Computed values

Within HSE06 on r2SCAN geometries, a Ga atom (bonded to 4 O; 3.08 Å from the defect) at an O vacancy holding two H (charge 0; as two H on metals; the missing O was bonded to 2 Ga and 1 Zn; nearest metals Ga at 1.7 Å, Ga at 2.9 Å, Ga at 3.1 Å, Zn at 3.6 Å and Ga at 3.7 Å) in amorphous Ga-Zn oxide (Ga:Zn = 1:1) (remark: such values missed their lab check; a learned potential made the glass; includes a lasting rearrangement of the glass) is found to have a quadrupole coupling C_Q of ⁷¹Ga of -16.0 MHz. In$_2$O$_3$ (Ia-3) doped with thallium to 4.8×10²⁰ cm⁻³ (1.56% of the indium sites) (ordered neutral dopants, site CN = 6 (O neighbors), undoped-host lattice (r2SCAN), site sym. 2, w/o SOC) was studied in r²SCAN (remark: not checked against measurements; another form is close in energy, and other methods may prefer it), where its shift of the valence band edge on doping (aligned at the host's cores) equals 0.004 eV, its spectral weight kept by the valence band edge equals 99 %, its share of the valence band edge on Tl equals 1.0 %, its shift of the conduction band edge on doping (aligned at the host's cores) equals -0.036 eV, its spectral weight kept by the conduction band edge equals 99 % and its share of the conduction band edge on Tl equals 2.0 %. Within binary-encounter-Bethe (BEB) theory on G0W0 levels//ωB97X-D3(BJ), gaseous SF4Cl (name: chlorotetrafluorosulfur) (remark: not checked against measurements) is found to have a total electron-impact ionization cross section at 12 eV of 0.0358 Å², a total electron-impact ionization cross section at 15 eV of 0.549 Å², a total electron-impact ionization cross section at 20 eV of 2.08 Å², a total electron-impact ionization cross section at 30 eV of 5.31 Å², a total electron-impact ionization cross section at 50 eV of 8.73 Å² and a total electron-impact ionization cross section at 70 eV of 10.0 Å². the gas-phase oxidative addition Ir(C2H4)Cp + HBr → IrH(C2H4)CpBr was studied in ωB97X-D3(BJ), where its Br-H distance (broken bond, in the product) equals 2.68 Å, its Br-H Mayer bond order (broken bond, in the product) equals 0.02, its Ir-Br distance (new bond in the product) equals 2.47 Å, its Ir-Br Mayer bond order (new bond in the product) equals 0.77, its Ir-H distance (new bond in the product) equals 1.57 Å and its Ir-H Mayer bond order (new bond in the product) equals 0.84. Hf at the [$\bar{1}$11] Σ13 (431) symmetric tilt grain boundary in bcc Mo (Mo substitutional site, 3.5 Å off the boundary plane, 1 solute/1.01 nm²) was studied in r²SCAN (remark: this method missed its lab check), where its segregation energy from a substitutional site in bulk Mo (negative if bound) equals 0.09 eV. Sn on C's site in TaC (Fm-3m) (rich limits set by the pure elements or spontaneous vacancies, ignoring other compounds) was studied in PBEsol on r2SCAN geometries (remark: not checked against measurements), where its solution energy (Ta-rich, Sn from bulk Sn) equals 7.92 eV and its solution energy (C-rich, Sn from bulk Sn) equals 8.35 eV. The reaction Si-N + HBr → Si-Br + H-N of one molecule with one Si-N bond in Si$_4$O$_5$N$_2$ in non-crystalline form (single representative site, d(Si–N) = 1.73 Å, attacked Si coordination: 2 O + 2 N, leaving N coordination: 3 Si, ∠Si–N–Si = 107° and 129° to the breaking bond) was studied in rev-vdW-DF2 on r2SCAN+rVV10 geometries (remark: the same calculation in r2SCAN+rVV10 missed its lab check on reaction energies; a learned potential made the glass; the attacked bond doesn't fully break), where its reaction energy (from the free gas and the empty glass, negative if favourable) equals 1.49 eV. A Ga atom (neighbours O at 1.90, 1.95, 1.98 and 2.03 Å; H at 1.69 Å; nearest metal Zn at 2.82 Å; 1.69 Å from the defect) at an O vacancy with one H 3.9 Å away (charge -1; as H on metal; the missing O was bonded to 1 Ga and 3 Zn; the metals nearest to the vacant site are Ga at 1.6 Å, Zn at 1.6 Å, Ga at 2.0 Å, Ga at 3.2 Å and Ga at 3.3 Å) in amorphous oxide with a metal composition of In:Ga:Zn = 1:3:2 was studied in r²SCAN (remark: such values missed their lab check; a learned potential made the glass; it may ionize in a larger cell; metals trap two of the electrons, and in HSE06 such forms are almost never as stable as charge +1), where its quadrupole coupling C_Q of ⁷¹Ga equals -20.0 MHz and its field-gradient asymmetry η equals 0.78. Within r²SCAN, a substitutional Ti impurity at the Si site in sinoite (Si$_2$N$_2$O) (total spin moment of 1 μB in the -1 charge state and 2 μB in the -2 charge state) (remark: one charge is never the lowest (negative U); the spin is unsure; one charge would lose its carrier to a band; such barriers missed their lab check, and real ones can be far lower) is found to have a classical capture barrier from the configuration-coordinate curves (electron capture at charge -1) of 0.33 eV. A substitutional Se impurity at the C site in 4H-SiC (4H polytype, charge +1, spin 1/2, on the hexagonal site of C, about Cs symmetry, nucleus: Se with 4 Si at 2.24 to 2.35 Å, part of the defect, 2.35 Å from the atom with the most spin) was studied in PBEsol on HSE06 geometries (remark: the isotropic part lacks core polarization; in a test radical the isotropic part was over 25% off the all-electron value), where its isotropic ⁷⁷Se hyperfine coupling a equals 293 MHz and its axial ⁷⁷Se hyperfine coupling b (A∥ = a + 2b) equals 6.20 MHz. an extra Ti atom in amorphous Si2N2O (charge 0, mean over cells' lowest sites) was studied in DD-PBE0 on r2SCAN geometries (remark: not checked against measurements; a learned potential made the glass; the guest binds to a flaw of the glass in some cells; the glass settled further in some cells), where its solution energy (against a free Ti atom) equals -4.59 eV. Within RPBE on rescaled r2SCAN geometries, O trapped at a vacancy of V in V2AlC (P63/mmc) (O next to 3 Al and 1 V) (remark: not checked against measurements) is found to have a binding energy of interstitial O to the vacancy (positive if they attract, without zero-point energy) of 0.48 eV and a binding energy of interstitial O to the vacancy (positive if they attract, with zero-point energy from r2SCAN) of 0.47 eV. Within LDA, (Sc, V) co-doped rutile TiO$_2$ with 1 Sc and 1 V on Ti sites in 16 formula units (lowest-energy configuration found, relaxed at zero stress, space group Cm, ideal rutile axes a ≤ b, single domain, clamped, 0 K) (remark: the same calculation in r2SCAN+rVV10 missed its lab check; the cell is polar, so this may be a frozen ferroelectric's response; undoped rutile TiO2 comes out much too soft) is found to have a lowest principal static permittivity of 157, a middle principal static permittivity of 159 and a highest principal static permittivity of 220. Within harmonic transition-state theory on RPBE//rev-vdW-DF2, the reaction Ni(CH2CHCH2)2* → Ni(CH2CHCH2)(CH2CHCH)* + H* on Ni-terminated δ-Ni2Si(100) (axes b < a < c) precovered with 6.7 CH3 per nm² (1.05 nm² cell) (remark: the surface itself rearranges; the layer rearranges into a higher form than its reference, and a lower one may exist; getting through the layer probably has a higher barrier; may be too fast, as any rise to the separated fragments isn't counted) is found to have a log10 of the reaction probability per collision from the gas (300 °C, if the layer doesn't block it) of -26.6. COOH adsorbed on a Rh(111) slab already carrying 2.5 Me-amd per nm² (1.57 nm² cell, Me-amd: N,N'-dimethylacetamidinate) was studied in rev-vdW-DF2, where its shortest bond from adsorbate O to surface Rh equals 2.20 Å, its shortest bond from adsorbate C to surface Rh equals 1.97 Å, its longest O-C bond length within the adsorbate equals 1.34 Å and its O-H bond length within the adsorbate equals 1.00 Å. A Si atom (in C3H9ClSbSeSi; bonded to 3 C and Se) of the adsorbed product of the step O-SbCl2* + Se(SiMe3)2 → O-SbCl(Se(SiMe3))* + SiMe3Cl (earlier: SbCl3 binds at O-H and loses Cl as HCl) on α-cristobalite SiO$_2$(101) slab with single (Q3) silanols at a coverage of 4.9 nm⁻² (adsorbate coverage of 0.61 per nm²) was studied in r2SCAN ΔSCF on r2SCAN+rVV10 geometries (remark: its lab check passed, but had no case like this; the product may have lower forms; less sure, as electrons probably drifted into a level that the hole pulls down), where its core-level Si 2p3/2 binding energy (from the vacuum level of the adsorbate-free surface, calibrated to one measured line) equals 105.91 eV, its core-level Si 2p3/2 binding-energy shift (relative to the substrate's own line) equals -2.73 eV and its final-state (screening) part of the Si 2p3/2 shift (relative to the substrate's own line) equals -0.82 eV. Hf on Al's site next to Mg on Al's site in theta-Al2O3 (C2/m) (charge +1, spin 1/2, on the Al site with 6 O at a mean 1.93 Å and the Al site with 6 O at a mean 1.93 Å, about C1 symmetry, nucleus: O with 2 Al at 1.73 Å and 1 Mg at 1.97 Å, 2.9 Å from the atom with the most spin) was studied in DD-PBE0 on HSE06 geometries (remark: HSE06, which gave the structure, may spread the hole too far), where its isotropic ¹⁷O hyperfine coupling a equals -3.35 MHz, its axial ¹⁷O hyperfine coupling b (A∥ = a + 2b) equals -3.27 MHz, its quadrupole coupling eQVzz/h of ¹⁷O equals 3.40 MHz and its net spin on the atom (in its Voronoi cell) equals 0.016 electrons. Within LDA, Y-substituted polar orthorhombic HfO$_2$ with Y on 6.25% of cation sites and 1.56% of the O sites vacant to compensate it (Hf$_{30}$Y$_2$O$_{63}$ SQS (one configuration), (001) film strained biaxially by -3%, collective polarization reversal, o-t-o path) (remark: the same calculation in r2SCAN+rVV10 missed its lab check; real films switch at far lower fields) is found to have an intrinsic coercive field from the path's steepest slope (forward) of 13.1 MV/cm and an intrinsic coercive field from the path's steepest slope (backward) of 10.9 MV/cm. Within LAK on r2SCAN geometries, an In atom (neighbours O at 2.11, 2.13, 2.16, 2.23, 2.24 and 2.27 Å; nearest metal Ga at 3.03 Å; 5.25 Å from the defect) at an O vacancy (charge +1; the missing O was bonded to 2 Ga and 1 Zn; nearest metals Ga at 1.7 Å, Ga at 2.5 Å, Zn at 2.6 Å, Ga at 2.9 Å and Ga at 3.5 Å) in amorphous oxide with a metal composition of In:Ga:Zn = 1:4:1 (remark: a learned potential made the glass; it may ionize in a larger cell; this form is never the stable one in HSE06) is found to have a net s spin on the atom (in its PAW sphere) of 0.003 electrons, a net p spin on the atom (in its PAW sphere) of 0.001 electrons and a net d spin on the atom (in its PAW sphere) of 0.000 electrons. the aqueous-phase hydrolysis of the Zr-O linkage by water in the ZrF$_3$-OZr(OH)$_3$ cluster representing ZrO$_2$ (model with 3 extra explicit waters, bond hydrolysis in pure water) was studied in r2SCAN-D4/SMD//B3LYP-D4 (remark: this method missed its lab check; the metal has fewer neighbors than in many solids, so may react far more easily than its film; the metal may hold too few waters; ωB97M-V's barriers on metals are below measured ones; forms with a further bridge, which can be much lower, were left out), where its Gibbs energy barrier at 25 °C (largest rise from the reactants or any minimum reached first) equals 46.2 kJ/mol and its log10 of the Eyring rate per bond in s⁻¹ (25 °C, in pure water) equals 4.7. the reaction SiH3N(CH3)2* → N(CH3)2* + SiH3* on Si-terminated C54-TiSi2(111) precovered with 10.3 Cl per nm² (1.36 nm² cell) was studied in harmonic transition-state theory on RPBE//rev-vdW-DF2 (remark: the surface itself rearranges; the layer rearranges into a lower form than its reference; it may split as it lands; the layer has a lower arrangement that the search missed; the barrier may be too high, as the path starts above the reactants' lowest state; counts from the reactant's rearranged layer; the top may be too high, as its layer is in a higher form than the reactant's; may include a further rebuilding of the surface; DFT didn't follow the whole path; may be too fast, as any rise to the separated fragments isn't counted; the reactant is unbound in this method, so this means little), where its log10 of the forward rate constant in s⁻¹ (200 °C) equals -26.1, its log10 of the forward rate constant in s⁻¹ (300 °C) equals -19.7 and its log10 of the forward rate constant in s⁻¹ (400 °C) equals -15.3. Within HSE06 ΔSCF on r2SCAN+rVV10 geometries, a Mo atom (bonded to 6 F, and to O of the surface) of intact adsorbed MoF6 on fluorinated w-ZnO(10$\bar{1}$0), 11.9 F nm⁻² (adsorbate coverage of 0.75 per nm²) (remark: not checked against measurements; the surface is metastable, as it has a lower form; partly dissociated, with a bond stretched by over 18%; at best metastable, as a reacted form is lower; a bond of the surface opens; less sure, as electrons probably drifted into a level that the hole pulls down; less sure for a transition metal in a compound) is found to have a core-level Mo 3d5/2 binding-energy shift (relative to Mo bonded to 6 F in gaseous MoF6) of -2.52 eV. Randomly placed interstitial B atoms in Co (P63/mmc) (3.1 per 100 lattice sites, begun with parallel moments) was studied in PBEsol, where its root-mean-square displacement of the atoms from their lattice sites equals 0.07 Å, its largest principal strain against the perfect crystal at equal volume (in any cell, uncertain by up to 2 points) equals 0.3 % and its mean number of Co neighbors of an interstitial equals 6. Within DD-r2SCAN, substitutional Ag in C (Fd$\bar{3}$m, no. 227) (total spin moment of 2 μB in the +1 charge state and 3 μB in the 0 charge state) (remark: the spin is unsure) is found to have a mass-weighted displacement ΔQ between the charge states (+1/0) of 1.03 amu^½ Å and a largest displacement of an atom between the charge states (+1/0) of 0.08 Å. An O atom (bonded to 2 In and 1 Ga; 3.67 Å from the defect) at interstitial H (charge -1; as H on metal; nearest metals In at 1.8 Å, Ga at 2.0 Å, Zn at 2.0 Å, Ga at 2.8 Å and Ga at 3.1 Å) in amorphous oxide with a metal composition of In:Ga:Zn = 3:2:1 was studied in r²SCAN (remark: not checked against measurements; a learned potential made the glass; usually not the lowest form at this charge; without the cell's charged background, about 0.2 eV higher per unit of positive charge; with the core hole its sign may differ), where its initial-state O 1s binding-energy shift (relative to its element's mean in the defect-free film) equals 0.12 eV and its initial-state O 1s binding-energy shift (relative to the same atom without the defect) equals 0.24 eV. Be on Al's site next to Ge on Al's site in wurtzite AlN (P63mc) (charge +1, spin 1/2, about C1 symmetry, nucleus: Al with 4 N at 1.86 to 1.90 Å, 1.89 Å from the atom with the most spin) was studied in DD-PBE0 on HSE06 geometries, where its quadrupole coupling eQVzz/h of ²⁷Al equals 4.78 MHz and its net spin on the atom (in its Voronoi cell) equals -0.002 electrons. A substitutional P impurity at the O site in corundum-type Ga$_2$O$_3$ was studied in G₀W₀@r2SCAN + r2SCAN relaxation energies (remark: an unsure finite-size correction; the host's gap may be too narrow; not converged with the cell's size; not checked against measurements), where its transition level above valence band (+7/+5) equals 1.82 eV. Within r²SCAN, NiGe (Pnma, no. 62) (MnP structure with b < a < c, under uniaxial tensile stress in the [010] direction) is found to have a stiffness of the softest long-wavelength acoustic wave (at 11.2% tensile strain) of 24.2 GPa. the aqueous oxidation of the Si-Si bond of SiF3-SiH2OH (a cluster model of silicon) by H2O2 (3 further explicit waters, etchant at 1 mol/L, multistep oxidation) was studied in B3LYP-D4/C-PCM (remark: this method missed its lab check), where its Gibbs energy rise at 25 °C (between the two points that set ωB97M-V's barrier) equals 29.9 kJ/mol. an H interstitial near the Si$_3$N$_4$/GaN(1$\bar{1}$00) interface (depth of 4.6 Å in amorphous Si$_3$N$_4$ from interface 2, 1 N neighbor(s) in charge state +1, 1 Si neighbor(s) in charge state -1) was studied in r²SCAN (remark: one site in one model; shallow levels aren't counted), where its stable charge across the gap of GaN equals 1 e. W on Zr's site in monoclinic ZrO2 (P21/c) (charge -1, spin 3/2, about C1 symmetry, nucleus: O with 3 Zr at 2.09 to 2.16 Å, 2.76 Å from the atom with the most spin) was studied in HSE06, where its net p spin on the atom (in its PAW sphere) equals 0.022 electrons. Interstitial Rh in VN (P$\bar{6}$m2, no. 187) was studied in PBEsol on r2SCAN geometries (remark: not checked against measurements), where its solution energy (against bulk Rh) equals 12.48 eV.